Crystal, Case, Theory, Remark, Energy to move that O into the electrode [eV]
short-circuited Mo(110)/Pca2_1-ZrO2(001)/Mo(110) heterostructure, "8 cation planes thick, bcc Mo strained to fit the film, abrupt single-domain model, polarization counted from cubic fluorite, polarized from bottom to top, with one O moved from the film's outermost layer into the electrode at the bottom interface, one per 80 Å², neutral cell", PBEsol on r2SCAN+rVV10 geometries, the same calculation in r2SCAN+rVV10 missed its lab check, 2.88